Simulation summary

compound & case & method & remark & result \\
\hline
Ba,Ta-codoped polar orthorhombic Hf$_{0.5}$Zr$_{0.5}$O$_2$ (Pca2₁) with 6.25% Ba and 12.5% Ta on the cation sites & mechanically free, single Hf$_{13}$Zr$_{13}$Ta$_4$Ba$_2$O$_{64}$ SQS, monodomain, long axis as 1, polarization as 3, sign of P taken from the fluorite reference & r²SCAN & not checked against measurements & elastic modulus C11 277 GPa; elastic modulus C22 338 GPa; elastic modulus C33 322 GPa; elastic modulus C23 108 GPa; elastic modulus C13 76 GPa; elastic modulus C12 106 GPa \\
polar orthorhombic (Pca21) ZrO2 with N on 3.12% of the anion sites and F on 3.12% of the anion sites & zero stress, Zr$_{32}$O$_{60}$N$_2$F$_2$ supercell, single domain, axis 1 ∥ long axis, axis 3 ∥ P (fluorite reference) & r²SCAN+rVV10 & not checked against measurements & elastic modulus C11 378 GPa; elastic modulus C22 387 GPa; elastic modulus C33 385 GPa; elastic modulus C23 130 GPa; elastic modulus C13 112 GPa; elastic modulus C12 147 GPa \\
wurtzite-structure GaN with 16.7% of its cation sites occupied by Dy & zero pressure, one Ga$_{40}$Dy$_8$N$_{48}$ SQS, single-domain state & r²SCAN+rVV10 & not checked against measurements & elastic modulus C11 288 GPa; elastic modulus C12 134 GPa; elastic modulus C13 114 GPa; elastic modulus C33 288 GPa; elastic modulus C44 76 GPa \\
wurtzite ZnO with Cd on 33.3% of the cation sites & stress-free, one quasi-random Zn32Cd16O48 cell, single domain & HSE06 & not checked against measurements & elastic modulus C11 181 GPa; elastic modulus C12 111 GPa; elastic modulus C13 99 GPa; elastic modulus C33 177 GPa; elastic modulus C44 34 GPa \\
polar orthorhombic (Pca21) HfO2 with Be on 3.12% of the cation sites and compensating vacancies on 1.56% of the O sites & (001) film at +2% biaxial strain, one quasi-random Hf31BeO63 cell, single domain, axis 1 the long one and 3 along the polarization as counted from fluorite & r²SCAN & not checked against measurements & elastic modulus C11 197 GPa; elastic modulus C22 351 GPa; elastic modulus C33 335 GPa; elastic modulus C23 96 GPa; elastic modulus C13 47 GPa; elastic modulus C12 58 GPa \\
polar orthorhombic (Pca21) ZrO$_2$ with Sc on 3.12% of the cation sites and F on 1.56% of the anion sites & mechanically free, single Zr$_{31}$ScO$_{63}$F SQS, monodomain, long axis as 1, polarization as 3, sign of P taken from the fluorite reference & r²SCAN & not checked against measurements & elastic modulus C11 353 GPa; elastic modulus C22 384 GPa; elastic modulus C33 379 GPa; elastic modulus C23 126 GPa; elastic modulus C13 102 GPa; elastic modulus C12 135 GPa \\
S-doped wurtzite Zn$_{0.67}$Mg$_{0.33}$O (4.17% anion substitution) & zero pressure, one Zn$_{32}$Mg$_{16}$O$_{46}$S$_2$ SQS, single-domain state & PBEsol & not checked against measurements & elastic modulus C11 191 GPa; elastic modulus C12 111 GPa; elastic modulus C13 98 GPa; elastic modulus C33 184 GPa; elastic modulus C44 40 GPa \\
wurtzite ZnO co-doped with Na (4.17% of cation sites) and In (4.17% of cation sites) & zero pressure, one Zn$_{44}$Na$_2$In$_2$O$_{48}$ SQS, single-domain state & r²SCAN & not checked against measurements & elastic modulus C11 198 GPa; elastic modulus C12 122 GPa; elastic modulus C13 108 GPa; elastic modulus C33 198 GPa; elastic modulus C44 36 GPa \\
Al,W-codoped polar orthorhombic ZrO$_2$ (Pca2₁) with 6.25% Al and 3.12% W on the cation sites & mechanically free, single Zr$_{29}$Al$_2$WO$_{64}$ SQS, monodomain, long axis as 1, polarization as 3, sign of P taken from the fluorite reference & r²SCAN & not checked against measurements & elastic modulus C11 266 GPa; elastic modulus C22 366 GPa; elastic modulus C33 372 GPa; elastic modulus C23 125 GPa; elastic modulus C13 78 GPa; elastic modulus C12 106 GPa \\
wurtzite-structure Al$_{0.75}$Sc$_{0.25}$N with 16.7% of its cation sites occupied by Ga & (0001) monodomain film, in-plane biaxial strain -2%, a single quasi-random Al$_{28}$Sc$_{12}$Ga$_8$N$_{48}$ configuration & PBEsol & not checked against measurements & elastic modulus C11 326 GPa; elastic modulus C12 160 GPa; elastic modulus C13 130 GPa; elastic modulus C33 290 GPa; elastic modulus C44 80 GPa \\
Ti-substituted wurtzite GaN (cation-site fraction 18.8%) with compensating cation vacancies (cation-site fraction 6.25%) & zero pressure, one Ga$_{36}$Ti$_9$N$_{48}$ SQS, single-domain state & r²SCAN+rVV10 & not checked against measurements & elastic modulus C11 295 GPa; elastic modulus C12 129 GPa; elastic modulus C13 100 GPa; elastic modulus C33 297 GPa; elastic modulus C44 79 GPa \\
orthorhombic Pca2_1 ZrO$_2$ with Y and Ga on 6.25% and 6.25% of the cation sites and compensating V_O on 3.12% of the O sites & mechanically free, single Zr$_{28}$Y$_2$Ga$_2$O$_{62}$ SQS, monodomain, long axis as 1, polarization as 3, sign of P taken from the fluorite reference & r²SCAN & not checked against measurements; the polar phase is strongly distorted & elastic modulus C11 302 GPa; elastic modulus C22 379 GPa; elastic modulus C33 374 GPa; elastic modulus C23 127 GPa; elastic modulus C13 103 GPa; elastic modulus C12 126 GPa \\
polar Pca2₁ phase of ZrO$_2$ with 3.12 cat.% Mg and compensating vacancies on 1.56% of O sites & (111) film, 0% biaxial strain, Zr$_{31}$MgO$_{63}$ SQS cell, single domain, axis 1 = long axis, axis 3 ∥ P (fluorite reference) & r²SCAN+rVV10 & not checked against measurements & elastic modulus C11 354 GPa; elastic modulus C22 375 GPa; elastic modulus C33 373 GPa; elastic modulus C23 124 GPa; elastic modulus C13 106 GPa; elastic modulus C12 137 GPa \\
wurtzite Al0.75Sc0.25N with Mg on 18.8% of the cation sites and compensating vacancies on 6.25% of the N sites & stress-free, one quasi-random Al27Sc12Mg9N45 cell, single domain & r²SCAN & not checked against measurements & elastic modulus C11 253 GPa; elastic modulus C12 127 GPa; elastic modulus C13 108 GPa; elastic modulus C33 99 GPa; elastic modulus C44 93 GPa \\
polar Pca2₁ phase of ZrO$_2$ with 6.25 cat.% Lu and compensating vacancies on 1.56% of O sites & mechanically free, single Zr$_{30}$Lu$_2$O$_{63}$ SQS, monodomain, long axis as 1, polarization as 3, sign of P taken from the fluorite reference & r²SCAN & not checked against measurements & elastic modulus C11 342 GPa; elastic modulus C22 377 GPa; elastic modulus C33 377 GPa; elastic modulus C23 126 GPa; elastic modulus C13 105 GPa; elastic modulus C12 136 GPa \\
wurtzite-structure AlN with 33.3% of its cation sites occupied by Lu & (0001) monodomain film, in-plane biaxial strain +1%, a single quasi-random Al$_{32}$Lu$_{16}$N$_{48}$ configuration & LDA & not checked against measurements & elastic modulus C11 276 GPa; elastic modulus C12 139 GPa; elastic modulus C13 131 GPa; elastic modulus C33 199 GPa; elastic modulus C44 95 GPa \\